Computed values

BiCuSeO [P4/nmm], -3% biaxial strain in the (110) plane; HSE06; calculated min. direct gap 1.384 eV